Calculated properties

Mg2NiAu (Fm-3m) was studied in DFT-r2SCAN, where its bulk modulus equals 98 GPa.

Within rMS-RPBEl, Li3Ga (Fm-3m) is found to have a formation energy of -0.19 eV per atom.

Within optB88-vdW, C11b Cr2Al (biaxially strained by +0.8% in the (110) plane) is found to have a volume of 12.6 Å³ per atom.

Within r²SCAN+rVV10, Mo3S4Se2 (P3m1) is found to have a volume of 18.7 Å³ per atom.

PdPt3S4 (Fmmm) was studied in DFT-r2SCAN, where its longitudinal speed of sound in a polycrystal equals 4.420 km/s, its transverse speed of sound in a polycrystal equals 1.873 km/s and its elastic Debye temperature equals 237.4 K.

Within GW (G₀W₀@PBEsol), SbN9 (R-3) (at p = 4 GPa) is found to have a calculated smallest direct gap of 3.831 eV.

Mo2AlC (P63/mmc) (using the Ta2AlC cell parameters) was studied in PET-OMat-S (machine-learned potential), where its lowest optical phonon at the zone centre (negative if imaginary) equals 56.23 cm⁻¹.

Within HSE06+D3(BJ), ZrClBr2 (Ama2) is found to have a highest zone-centre vibration of the computed cell of 315.4 cm⁻¹.

Ta5Mo (P4/mmm) was studied in DFT-HSE06, where its calculated band gap equals 0.00 eV.

Experiment gives SnO2 (cassiterite, P42/mnm) a density of 6.95 g/cm³ (single crystal). stannic oxide (Pnma) was studied in DFT-r2SCAN, where its density equals 7.182 g/cm³, its mean distance to the nearest neighbour equals 2.094 Å, its lattice constant a equals 7.804 Å, its lattice constant b equals 3.329 Å, its lattice constant c equals 5.365 Å and its mean distance from Sn to its 7 nearest neighbours equals 2.142 Å.

Within PET-MAD-S 1.6 (machine-learned potential), BaPtSn3 (I4mm) is found to have a volume of 27.1 Å³ per atom.

Within DFT-r2SCAN, disodium hexafluorozirconate (P-31m) is found to have a lattice constant a of 5.459 Å, a lattice constant c of 4.815 Å, a density of 3.357 g/cm³, a mean distance to the nearest neighbour of 2.079 Å and a mean distance from Na to its 6 nearest neighbours of 2.277 Å.

Within HISS+SOC, Cu2CdGeTeSSe2 (Cm) is found to have an electron effective mass of 0.14 electron masses.

Within PBEsol+DMFT, PtMn (Pm-3m) (remark: not the ground state) is found to have a largest lasting moment of a d shell in the paramagnet of 3.982 μB and a largest instantaneous moment of a d shell of 4.075 μB.

As measured, unstrained Au (Fm-3m) has a plasma energy of 9 eV (approximate, Drude plasma energy), a plasma energy of 9.03 eV and a plasma energy of 8.83 eV (optical constants). Within OFR2, gold (Fm-3m) (-3% uniaxial strain parallel to [001]) is found to have a density of states within about 0.2 eV of the Fermi level of 0.281 states/eV per atom, a mean Fermi velocity of 13.64 10⁵ m/s, a Drude plasma energy (mean over directions) of 8.987 eV, a Drude plasma energy (in the basal plane) of 9.008 eV, a Drude plasma energy (along c) of 8.945 eV and a resistivity times mean free path, ρλ (mean over directions) of 8.394 10⁻¹⁶ Ω m².

InB3N4 (Cm) was studied in HISS, where its calculated band gap equals 2.95 eV.